Calculated properties

| Formula | System | Functional | Remark | Result |
|---|---|---|---|---|
| germanium (100) surface in the 2×1 reconstruction with one hydrogen atom at each end of every dimer | etch step (*Ge)GeI3 → *GeI + GeI2(g) (GeI2 leaving; once the site has reacted with 2 HI), lateral cell size: 1.28 nm² | RPBE//r²SCAN+rVV10 | r2SCAN+rVV10 missed its lab check on barriers; may include the relief of strain in an etched pit | reverse barrier (from the adsorbed products) 0.57 eV |
| a Si dangling bond (backed by three C) near the interface of nitrided SiO2 on the polar faces of 4H-SiC | 0.7 Å into the 4H-SiC from interface 1, the Si face, (0001), of 4H-SiC against nitrided SiO2, total charge 0, reaction: Si-F + H2O → Si-OH + HF | RPBE | one path at one site in one model; an end point may not be fully relaxed; not checked against measurements | reverse barrier 1.78 eV |
| Re(0001) with 3.8×10¹⁴ cm⁻² Br adsorbed on the terrace | etch step *ReBr3 + *Br → ReBr4(g) (the Re is an adatom, and takes Br from the terrace), in-plane supercell area: 1.05 nm2 | RPBE//r²SCAN+rVV10 | not checked against measurements; a structure isn't fully relaxed; other bonds change too; the saddle covers only part of the step | reverse barrier (from an intermediate) 0.77 eV |
| silicon (100) surface in the 2×1 reconstruction with one hydrogen atom at each end of every dimer | etch step (*Si)2(*SiH)SiH + Br(g) → (*Si)2(*SiH)Si• + HBr(g) (Br• taking H), lateral cell size: 1.18 nm² | RPBE//r²SCAN+rVV10 | r2SCAN+rVV10 missed its lab check on barriers; a barrierless path may exist; a lower path may exist; semilocal DFT tends to lower or remove radicals' barriers; the product is barely a minimum; the saddle may be that of another motion | reverse barrier (from the adsorbed products) -0.01 eV; overall barrier (largest rise from any state to a later one, desorption included) 0.08 eV |
| hydroxylated α-cristobalite SiO2(101) (single silanols, 4.9 OH/nm²) | reaction O-Zr(NEtMe)3* + N2H4 → O-Zr(NEtMe)2(NHNH2)* + HNEtMe (co-reactant's ligand exchange; following O-H* + Zr(NEtMe)4 → O-Zr(NEtMe)3* + HNEtMe; the grafted Zr is bonded to one O and one OH of the surface), computational cell spanning 1.63 nm^2 | HSE06-D3(BJ)//r²SCAN+rVV10 | r2SCAN+rVV10 missed its lab check on barriers; a barrierless path may exist; a higher saddle may lie on the way; a lower path may exist; other bonds change too | reverse barrier (from the adsorbed products) 1.15 eV |
| As dangling bond (back-bonded to two Ga) near the Al2O3/As-terminated GaAs(001) interface | 0.7 Å into the GaAs from interface 1, the upper As-terminated (001) face of GaAs against Al2O3, total charge 0, reaction: among the atoms of As-H + HF, a step that breaks As-H and F-H and forms As-As and H-H | r²SCAN | one path at one site in one model; a more direct path may be much lower; a doubtful saddle; no saddle lies above both ends; not checked against measurements | reverse barrier 1.38 eV |
| bare α-Al2O3(0001) | ligand transfer O* + BF3 → O-BF2* + F*, which hands F to a top Al atom (originally bonded to 3 O), 1.37 nm² cell | r²SCAN+rVV10 | not checked against measurements; other bonds change too | reverse barrier 0.82 eV |
| As dangling bond with one As, one Ga and one In back-bond near the Al2O3/As-terminated In0.5Ga0.5As(001) interface | 1.4 Å into the In0.5Ga0.5As from interface 2, the lower As-terminated (001) face of In0.5Ga0.5As against Al2O3, total charge 0, reaction: As-H + H′2 → As-H′ + HH′ | r²SCAN | one path at one site in one model; an end point may not be fully relaxed; more than one step, with one saddle converged; not checked against measurements | reverse barrier 0.78 eV |